{"compound": "AlN(0001), with NH2 on three in four of the top Al atoms and NH3 on the rest, carrying the product of N-H* + Ru(EtCp)(dmpd) → N-Ru(EtCp)* + Hdmpd", "system": "H2 adsorbed, surface cell area 1.00 nm²", "method": "rev-vdW-DF2//r²SCAN+rVV10", "remark": "not checked against measurements; the polar slab has an unscreened field; the precursor's own reaction is doubtful", "non-dissociative adsorption energy (negative if bound) [eV]": -0.13}
{"compound": "clean tungsten (110) surface", "system": "H2O adsorbed on a full inhibitor layer of 1,3-dimethylimidazol-2-ylidene (bound by IMe → C5H7N2* + ½ H2; 3.4 per nm²), surface cell area 1.48 nm²", "method": "rev-vdW-DF2//r²SCAN+rVV10", "remark": "r2SCAN+rVV10 missed its lab check on layers' densities and losses", "non-dissociative adsorption energy (negative if bound) [eV]": -0.32}
{"compound": "amorphous SiO₂ surface with an OH density of 4.1 nm⁻²", "system": "trimethylgallium adsorbed on a full inhibitor layer of (dimethylamino)trimethylsilane (bound by SiMe3(NMe2) + H* → SiC3H9* + C2H7N; 2.8 per nm²), less one molecule per cell,, surface cell area 1.45 nm²", "method": "rev-vdW-DF2//r²SCAN+rVV10", "remark": "not checked against measurements; one patch of a glass that a learned potential made; the slab has a lower form", "non-dissociative adsorption energy (negative if bound) [eV]": -0.48}
{"compound": "bare Pnma-NiSi(010) (b < a, c)", "system": "bis(ethylcyclopentadienyl)ruthenium adsorbed, surface cell area 1.13 nm²", "method": "RPBE//r²SCAN+rVV10", "remark": "not checked against measurements; crowded by its periodic images; the adsorbed molecule has a nearly broken bond; the slab has a lower form", "non-dissociative adsorption energy (negative if bound) [eV]": 0.49}
{"compound": "bare TiN(100)", "system": "(1,3-cyclohexadiene)(p-cymene)ruthenium adsorbed on a full inhibitor layer of acetic acid (bound by AcOH → C2H3O2* + ½ H2; 5.6 per nm²), less one molecule per cell,, 1.78 nm² cell", "method": "r²SCAN+rVV10", "remark": "not checked against measurements", "non-dissociative adsorption energy (negative if bound) [eV]": -1.10}
{"compound": "clean copper (111) surface", "system": "dicarbonyl(cyclopentadienyl)cobalt adsorbed, surface cell area 0.88 nm²", "method": "rev-vdW-DF2//r²SCAN+rVV10", "remark": "this method missed its lab check on desorption; a structure isn't fully relaxed", "non-dissociative adsorption energy (negative if bound) [eV]": -0.91}
{"compound": "OH-terminated wz-CoO(0001), 5.7 bridge-bonded OH per nm², a model for cobalt's native oxide", "system": "tricarbonyl(trimethylenemethane)ruthenium adsorbed on a full inhibitor layer of butylphosphonic acid (bound by BuPO3H2 → PC4H10O3* + H*; 2.8 per nm²), less one molecule per cell,, surface cell area 1.40 nm²", "method": "HSE06-D3(BJ)//r²SCAN+rVV10", "remark": "not checked against measurements", "non-dissociative adsorption energy (negative if bound) [eV]": -0.98}
{"compound": "clean platinum (111) surface", "system": "(2,4-dimethylpentadienyl)(ethylcyclopentadienyl)ruthenium adsorbed, surface cell area 1.07 nm²", "method": "rev-vdW-DF2//r²SCAN+rVV10", "remark": "this method missed its lab check on desorption; its electronic state is in doubt; the adsorbed molecule has a nearly broken bond", "non-dissociative adsorption energy (negative if bound) [eV]": -2.54}
{"compound": "amorphous Al₂O₃ surface with an OH density of 7.2 nm⁻²", "system": "bis(2,4-dimethylpentadienyl)ruthenium adsorbed, surface cell area 2.22 nm²", "method": "rev-vdW-DF2//r²SCAN+rVV10", "remark": "not checked against measurements; one patch of a glass that a learned potential made; the slab has a lower form", "non-dissociative adsorption energy (negative if bound) [eV]": -1.01}
{"compound": "amorphous Si₃N₄, surface groups: 4.3 NH₂/nm² + 4.3 NH/nm²", "system": "dicobalt hexacarbonyl tert-butylacetylene adsorbed, surface cell area 1.16 nm²", "method": "r²SCAN+rVV10", "remark": "not checked against measurements; a lower, reacted state exists; one patch of a glass that a learned potential made; the slab has a lower form", "non-dissociative adsorption energy (negative if bound) [eV]": -0.97}
{"compound": "chlorinated monoclinic HfO2(-111), with 2.3 terminal Cl and 6.9 bridging Cl per nm²", "system": "bis(ethylbenzene)molybdenum adsorbed, 1.31 nm² cell", "method": "rev-vdW-DF2//r²SCAN+rVV10", "remark": "not checked against measurements; an electron probably moves on adsorption; includes the strain of a crowded layer", "non-dissociative adsorption energy (negative if bound) [eV]": -0.91}
{"compound": "H-covered Ru(0001) (1 ML, fcc sites)", "system": "MoOCl4 adsorbed, surface cell area 1.01 nm²", "method": "RPBE//r²SCAN+rVV10", "remark": "not checked against measurements; crowded by its periodic images; the adsorbed molecule is an ion", "non-dissociative adsorption energy (negative if bound) [eV]": 0.27}
{"compound": "amorphous MoO₃ slab with a surface OH density of 4.1 per nm², modeling the native oxide on molybdenum", "system": "bis(ethylcyclopentadienyl)ruthenium adsorbed on a full inhibitor layer of butylphosphonic acid (bound by BuPO3H2 + OH* → PC4H10O3* + H2O; 3.4 per nm²), less one molecule per cell,, surface cell area 1.46 nm²", "method": "r²SCAN+rVV10", "remark": "not checked against measurements; may be too low, as electrons probably enter the slab's coarsely sampled conduction band; one patch of a glass that a learned potential made; the reference layer relaxed to a lower form", "non-dissociative adsorption energy (negative if bound) [eV]": -1.07}
{"compound": "bare W-terminated (0001) surface of WC", "system": "HfCl4 adsorbed on a full inhibitor layer of aniline (bound by aniline → C6H6N* + ½ H2; 3.4 per nm²), less one molecule per cell,, surface cell area 0.88 nm²", "method": "optB88-vdW//r²SCAN+rVV10", "remark": "not checked against measurements; the layer has a lower form", "non-dissociative adsorption energy (negative if bound) [eV]": -1.72}
{"compound": "hydroxylated monoclinic ZrO2(-111), with 4.5 bridging OH per nm², carrying the product of Ru(chd)(CO)3 → Ru(chd)(CO)2* + CO", "system": "H2 adsorbed, surface cell area 1.33 nm²", "method": "ωB97M-V//r²SCAN+rVV10", "remark": "not checked against measurements", "non-dissociative adsorption energy (negative if bound) [eV]": -0.14}
{"compound": "Cu2O(100) with 5.6 bridging OH per nm² (a model of copper's native oxide), carrying the product of Ru(C6H6)(chd) → C12H13Ru* + H* (by C-H scission, and then H2O leaves to the gas, taking the surface's OH with it)", "system": "H2 adsorbed, surface cell area 1.43 nm²", "method": "HSE06-D3(BJ)//r²SCAN+rVV10", "remark": "not checked against measurements; the precursor's own reaction is doubtful", "non-dissociative adsorption energy (negative if bound) [eV]": -0.12}